{"compound": "pristine TiN(100)", "system": "reaction [C5H7O2]* + RuCp2 → C5H5* + [C5H7O2]Ru(C5H5)* (RuCp2 = bis(cyclopentadienyl)ruthenium) at a full inhibitor layer of acetylacetone (enol) (bound by Hacac → C5H7O2* + ½ H2; 3.4 per nm²), less one molecule per cell,, 1.78 nm² supercell", "method": "rev-vdW-DF2//r2SCAN+rVV10", "remark": "not checked against measurements; from a constrained structure, not a true saddle", "transition-state energy referenced to the reactants at infinite separation [eV]": 4.71, "activation barrier from the adsorbed state [eV]": 5.18}
{"compound": "amorphous InZnO_x (In/Zn = 1/1)", "system": "O atom (neighbours Zn at 1.93 Å (which has 4 O), Zn at 1.99 Å (4 O), In at 2.10 Å (6 O), In at 2.24 Å (6 O)), defect-free quenched configuration #4", "method": "LAK ΔSCF on r2SCAN geometries", "remark": "not checked against measurements; a learned potential made the glass", "O 1s BE shift vs. mean O BE of the defect-free film [eV]": 0.46}
{"compound": "AuAl", "space_group": "P2₁/m, no. 11", "system": "stoichiometric, monoclinic cell with β = 92°", "method": "r2SCAN + transition-state theory with r2SCAN vibrations", "remark": "this method missed its lab check on diffusion in compounds; a lower path may exist", "Arrhenius activation energy at 300 °C of the net-transport (not tracer) diffusivity of Au (across (100)) [eV]": 2.10, "log10 of the net-transport (not tracer) diffusivity of Au in cm²/s at 100 °C (across (100))": -29.1, "log10 of the net-transport (not tracer) diffusivity of Au in cm²/s at 300 °C (across (100))": -19.2, "log10 of the net-transport (not tracer) diffusivity of Au in cm²/s at 400 °C (across (100))": -16.5, "frequency factor D0 for net diffusive transport of gold along the normal to (100) (non-tracer) [cm²/s]": 0.2, "activation volume of the net-transport (not tracer) diffusivity of Au (across (100)) [atomic volumes]": 0.99}
{"compound": "bare Rh(111)", "system": "O atom (bonded to C and Si, and to Rh of the surface; one of 3 alike) of intact adsorbed Si(OEt)4, coverage 1.01 per nm²", "method": "r2SCAN+rVV10", "O–C bond length [Å]": 1.45, "O–Si bond length [Å]": 1.64, "O(adsorbate)-Rh(surface) bond distance [Å]": 2.36, "height h above the top non-H atom of the adsorbate-free slab [Å]": 2.4}